Simulation summary

- Ga5N3As2 (space group Cm, No. 8): DFT (PBE) a-axis lattice constant 6.124 Å, lattice parameter b 3.541 Å, lattice parameter c 14.99 Å, density 5.574 g cm⁻³, mean NN distance 2.093 Å, average nearest-neighbor distance around N (CN = 4) 2.080 Å
- rock-salt CdS (space group Fm-3m, No. 225): MACE-MPA-0 (machine-learned potential) G_H 30.65 GPa, VRH Young's modulus 80.40 GPa, C11 113.3 GPa, C12 50.06 GPa, C44 30.01 GPa, Poisson's ratio ν_H in the Hill approximation 0.312; vs lab value: CdS (P63mc): Young's modulus = 42 GPa; CdS (hexagonal, P63mc): shear modulus = 15 GPa (polycrystal, 293 K), Poisson's ratio = 0.38 (293 K, polycrystal average from single-crystal data)
- MgCdCaO3 (space group C2/m, No. 12): r2SCAN meta-GGA static dielectric constant 10.0
- B2 NiAl (space group Pm-3m, No. 221), (110) surface plane, 16.4 Å thin film: DFT (PBE) specific surface energy 1.62 J/m^2
- ordered Al0.75Ga0.25Te0.5Se0.25S0.25, freestanding sheet: PBEsol+D3 calculated band gap 1.65 eV
- rock-salt PbSe (space group Fm-3m), As substituting for Se, 1 in 16: DFT (PBEsol) substitution energy 1.57 eV
- HfTaTi2Ge4Si4 (space group C222, No. 21): DFT (PBEsol) average nearest-neighbor distance around Ta (CN = 10) 2.735 Å
- zinc-blende Si0.5Ge0.5, (110) surface plane, slab thickness 9.8 Å, H-passivated: WC electron affinity (EA) 3.24 eV
- beta-Ag2Te (space group P21/c, No. 14), (001) surface plane, 3.8 Å thin film: DFT (PBEsol) specific surface energy 0.49 J/m^2
- ordered Hf0.5Zr0.5GeO4 (space group I-4, No. 82), neutral missing Ge atom (site 1 of 2), 24-atom simulation cell: DFT (PBE) net spin magnetisation per cell 4 μ_B, largest single-site spin moment (m_max) 0.720 μ_B
- In2GaAs3 (space group I-4m2, No. 119), (100) surface plane, 6.3 Å thin film: DFT-LDA ionisation energy 5.06 eV
- B2 PdAl (space group Pm-3m), (110) surface, 6.5 Å film: DFT (PBEsol) WF 4.80 eV
- Sn5SiGe6 (space group P3m1, No. 156): GFN1-xTB (tight binding) C44 16.62 GPa, Poisson's ratio ν_H in the Hill approximation 0.399, H_V (empirical estimate) 2.061 GPa
- IrCoSi4 (space group P4/mmm, No. 123), (101) surface plane, 12.8 Å thin film: r2SCAN meta-GGA calculated band gap 0.00 eV
- Hf8N5 (space group P-4m2, No. 115), neutral missing N atom (site 4 of 4), N-rich case, periodic cell with 26 atoms: DFT (PBEsol) E_f 3.44 eV
- Cu (space group Fm-3m), (001) surface, 8.9 Å film: WC density of electronic states g(E) within roughly 0.2 eV on either side of the Fermi level 0.321 states/eV per atom
- BiSbSe3, neutral missing Se atom (next to 3 Bi and 3 Sb) in a sheet, 35-atom simulation cell: DFT (PBEsol) calculated widest band gap in the vicinity of the Fermi level 0.445 eV, calculated highest occupied to lowest unoccupied eigenvalue gap 0.445 eV
- EuPd2Si2 (space group I4/mmm, No. 139), (100) surface plane, 4.2 Å thin film: DFT (PBEsol) specific surface energy 1.42 J/m^2
- 3C-AlN, (110) surface plane, 6.2 Å thin film: r2SCAN meta-GGA electron affinity (EA) 2.89 eV; vs lab value: AlN (phase not stated): electron affinity = 1.9 eV (clean surface, approximate)
- MgHf2O5 (space group Cmcm, No. 63), (001) surface plane, 10.4 Å thin film: r2SCAN meta-GGA specific surface energy 1.93 J/m^2
- SnGeBr2I2 (space group P2/m): DFT-LDA calculated band gap 1.54 eV
- Mg3NiC4 (space group Immm, No. 71), (010) surface plane, 6.5 Å thin film: r2SCAN meta-GGA (remark: doubtful: it includes the strain energy of another functional's geometry) specific surface energy 1.33 J/m^2
- NbWSe3Te (space group P3m1, No. 156), neutral missing Se atom (site 1 of 3), 24 atoms per supercell, pure elements as reference: rev-vdW-DF2 E_f 2.52 eV
- Pb2ZrTiO6 (space group P4mm), P substituting for O (next to 1 Zr), 16.7% P: r2SCAN meta-GGA (remark: doubtful: the moment doesn't fit the electron count, so bands are partly filled on this k-mesh) net spin magnetisation per cell 0.599 μ_B, largest single-site spin moment (m_max) 0.158 μ_B
- ordered LiTa0.5Nb0.5O3 (space group R3, No. 146), neutral Nb antisite on the Li site (site 1 of 2), 40-atom simulation cell: DFT (PBEsol) (remark: doubtful: the moment doesn't fit the electron count, so bands are partly filled on this k-mesh) net spin magnetisation per cell 1.647 μ_B, largest single-site spin moment (m_max) 0.568 μ_B
- Cd2Zn3S3Se2 (space group R3m): DFT-LDA mean atomic volume 22.0 Å3/atom
- Cd3SnS4 (space group Cmmm, No. 65): DFT (PBEsol) a-axis lattice constant 7.721 Å, lattice parameter b 10.93 Å, lattice parameter c 3.884 Å
- VSi2, (001) film, about 10 Å thick: rVV10 calculated band gap 0.00 eV
- Mg5ZnCdSe7 (space group Imm2, No. 44), neutral interstitial Cd, 28 atoms per supercell, pure elements as reference: r2SCAN+rVV10 (remark: doubtful: it includes the strain energy of another functional's geometry) E_f 2.54 eV
- TaPbPCl (space group P3m1, No. 156), freestanding sheet, 1L: PBE+D3(BJ) (remark: doubtful) WF 3.79 eV
- ZrN (space group P63/mmc, No. 194), neutral interstitial H, 36-atom simulation cell: r2SCAN meta-GGA density of electronic states g(E) within roughly 0.4 eV on either side of the Fermi level 0.244 states/eV per atom
- Sc2InAlN4 (space group Pmmm): DFT (PBEsol) hole eff. mass (directional harmonic avg.) 0.329 m_0, highest Gamma-point phonon wavenumber of the calculated cell 643.8 cm-1